Computed values

formula, symmetry, theory, result
C2H6N6O2, "Cc, no. 9", r2SCAN+rVV10, distance between the nearest hydrogen and nitrogen atoms 1.02 angstrom; distance between the nearest carbon and hydrogen atoms 1.08 angstrom; distance between the nearest oxygen and nitrogen atoms 1.26 angstrom; distance between nearest nitrogen atoms 1.30 angstrom; distance between the nearest carbon and nitrogen atoms 1.32 angstrom
O4 Pt1 Sr2, "I4_1/acd, no. 142", DFT (r2SCAN), G-modulus 29.2 GPa; Young's modulus E 81.8 GPa; Poisson ratio (ν) 0.40; mass density 7.34 g/cm3; bulk modulus B 136 GPa; universal elastic anisotropy (A_U) 13
Ni3VSeS3, R3m, DFT (r2SCAN), resistivity–mean free path product along the worst axis 67.1 ×10⁻¹⁶ Ω m²; spin polarisation of the current -66 %
Y6RhAl2, P-62m, DFT (r2SCAN), ⟨q_Bader⟩(Y) 1.23 e; ⟨q_Bader⟩(Rh) -2.98 e; ⟨q_Bader⟩(Al) -2.21 e
CsPaF6, R-3, r2SCAN shifted to the HSE06 gap + SOC, direct absorption onset at α = 1 μm⁻¹ 7.17 eV; computed offset of the absorption onset above the band gap 0.74 eV; direct absorption onset at α = 10 μm⁻¹ 7.93 eV; direct absorption coefficient at 589 nm 0.00 per μm; photovoltaic efficiency limit of a 0.5 μm film from direct optical transitions 0.0 %
Sb1 Sn3 Te2, "Immm, no. 71", r2SCAN+rVV10, imaginary dielectric function ε_2 (interband only) at 3 eV 11; imaginary dielectric function ε_2 (interband only) at 5 eV 2.5
Ba2 K3 Np1 S6, "C2/m, no. 12", r2SCAN+rVV10, heat of formation -1.86 eV per atom
K3Pb2USe6, C2/m, hybrid DFT (HSE06), computed band gap 1.87 eV
orthorhombic YMnO3, "Pnma, no. 62", r2SCAN+U, "m_h* along b 1.9 m0; hole effective mass along a 2.6 m0; c-axis hole mass m_h,c 4.4 m0"
Mg1 Sc6 Zn5, "Immm, no. 71", DFT (r2SCAN), resistivity–mean free path product along the worst axis 17.4 ×10⁻¹⁶ Ω m²
Al1 Cu1 La1 Zn2, "Imm2, no. 44", DFT (r2SCAN), CIE L* 79; a* (CIELAB colour) -2; yellowness (b*) -3; C*_ab 3
Fe2 Pd6 V1, "C2/m, no. 12", DFT (r2SCAN), distance between the nearest vanadium and palladium atoms 2.61 angstrom; distance between the nearest iron and palladium atoms 2.66 angstrom